First-principles data

PBEsol ΔSCF on HSE06 geometries gives an O atom (bonded to 2 Si at 1.61 to 1.63 Å with an angle of 151°; 3.6 Å from the defect's centre; 5.4 Å into the amorphous SiO2 from the interface) at interstitial H (charge +1; 3.3 Å into the amorphous SiO2 from the interface) in a stack of amorphous Al$_2$O$_3$ on an amorphous SiO$_2$ substrate (remark: atoms' shifts narrowly missed their lab check; one small model of the interface) an O 1s CLS vs. the same atom with the defect absent of 0.75 eV, an initial-state O 1s binding energy shift relative to the same atom in the defect-free structure of 0.75 eV and a final-state (screening) contribution to the O 1s binding energy shift relative to the same atom in the defect-free structure of 0.00 eV.
DFT (r2SCAN) gives TiAl (titanium aluminide) in P4/mmm, tetragonal (L10 structure, in shear on (001) along [110], other stresses relaxed) (remark: this method missed its lab check; run without spin, though a magnetic state lies lower at the highest stress; in r2SCAN an instability sets in before the peak) an ideal shear strength (ISS) taken as the first peak in true stress of 17.9 GPa and a theoretical shear strength normalised by the shear modulus of 0.144.
r²SCAN on r²SCAN+rVV10 geometries gives a Cl atom (bonded to B, and to 2 Cu of the surface) of intact adsorbed BCl3 on Cu(100) (clean surface) (coverage 0.99 per nm²) a ground-state q$_{Bader}$(Cl) of -0.65 e, a net Bader charge of the core-ionized chlorine atom, core-hole charge included of -0.07 e and an adsorbate Bader electron gain in the core-hole state (overstates charge transfer) of 0.59.
DFT (r2SCAN) predicts that an O atom (bonded to 1 In and 2 Ga; 2.42 Å from the defect) at interstitial H (charge -1; as H on metal; nearest metals Ga at 1.6 Å, Zn at 1.8 Å, Ga at 2.8 Å, Ga at 2.9 Å and Ga at 3.0 Å) in amorphous indium gallium zinc oxide with an atomic ratio of In:Ga:Zn = 1:4:1 (remark: such values missed their lab check; a learned potential made the glass; usually not the lowest form at this charge) has a ¹⁷O quadrupole coupling constant (C_Q) of 4.39 MHz and an EFG tensor asymmetry of 0.21.
r²SCAN-D4//ωB97X-D3(BJ) gives the bimolecular gas-phase exchange RuOF$_4$ + AlI$_3$ → RuOF$_3$I + AlFI$_2$ (remark: not checked against measurements) a ΔH$_{TS}$ (298 K, singlet, step 2 of 2, vs. separated reactants) of -123.2 kJ/mol.
r²SCAN+rVV10 gives hydroxylated α-Al2O3(1-102), with 4.1 terminal OH and 4.1 bridging OH per nm², after adsorbing 1.6 HF per nm² (1.22 nm² cell) (remark: the starting surface has a lower form) an initial mean Bader charge of surface O later bonded to 1 added H of -1.40 e and a final-state mean Bader charge of surface oxygen bonded to 1 added H of -1.36 e.
hybrid DFT (HSE06) gives Tc on Ga's site in InGaZnO4 in P2/m (Ga and Zn ordered in rows, charge +1, spin 3/2, about Cs symmetry, nucleus: In with 6 O at 2.13 to 2.23 Å, 3.66 Å from the atom with the most spin, mean of 2 alike) (remark: the sign means little, as η is near 1) a NQCC of ¹¹⁵In of 158 MHz and an asymmetry parameter of the electric-field-gradient (EFG) tensor of 0.96.
DD-PBE0 on HSE06 geometries gives a Zn-for-Al substitution in AlN (aluminum nitride) (charge 0, spin 1/2, about C3v symmetry, nucleus: Al with 4 N at 1.87 to 1.90 Å, 1.9 Å from the atom with the most spin, mean of 3 alike) (remark: the isotropic part lacks core polarization) an isotropic hyperfine parameter a for ²⁷Al of -23.6 MHz and a ²⁷Al anisotropic hyperfine constant b (A∥ = a + 2b) of 1.01 MHz.
r²SCAN ΔSCF on r²SCAN+rVV10 geometries gives a surface Hf atom (bonded to 6 O, and to 2 F of the adsorbate; 1.3 Å below the adsorbate-free surface's top heavy atom) beside reacted XeF2 (split into Xe (with no bond to the surface) and 2 × F (on Hf)) on hydroxylated (001) surface of monoclinic HfO$_2$ with 7.6 bridging OH groups per nm² (coverage 0.95 per nm²) (remark: its lab check passed, but had no case like this; its calibration, in a metal, may not carry over; other products may be lower; less sure for a transition metal in a compound) a Hf 4f7/2 BE (vs. E$_{vac}$ of the adsorbate-free surface, one-point calibration to experiment) of 21.87 eV.
r²SCAN+rVV10 predicts that a gain peak (mostly the symmetric N-C stretch of CH3 bonded to N) in the infrared difference spectrum (after less before, reacting groups only, field normal to the surface, 20 cm-1 line width) of the step Mg-O-H* + Hf(NMe2)4 → Mg-O-Hf(NMe2)3* + HNMe2 (earlier: MgCp2 binds at O-H and loses Cp as CpH, then H2O replaces the grafted group's Cp with OH, releasing CpH) on α-cristobalite SiO$_2$(101) surface with 4.9 single silanol groups per nm² (1.6 nm² cell) (remark: not checked against measurements; other bonds also changed, which the equation doesn't show; the product may have lower forms) has a per-cell gain in infrared absorption intensity, given as that of one equally tall line of 26 km/mol.
hybrid DFT (HSE06) gives a Si-for-Ga substitution next to a Si-for-Ga substitution in GaP (gallium phosphide) (charge +1, spin 1/2, about C2v symmetry, nucleus: P with 1 Si at 2.27 Å and 3 Ga at 2.37 to 2.39 Å, 2.27 Å from the atom with the most spin, mean of 2 alike) (remark: the isotropic part lacks core polarization) a ³¹P Fermi contact hyperfine constant of 255 MHz and an anisotropic part of the ³¹P hyperfine tensor, (A∥ − a$_{iso}$)/2 of 14.6 MHz.
rev-vdW-DF2 gives a HfS$_2$ monolayer on a polar CuBiP$_2$S$_6$ monolayer (√3×√3 on 1×1 cells, rotated by 30°, the polar layer strained to fit, the polar layer's dipole away from HfS2, which lies on its side without the Cu) (remark: not checked against measurements; this method probably binds layers somewhat too strongly) an E$_b$ of 17.53 meV/Å².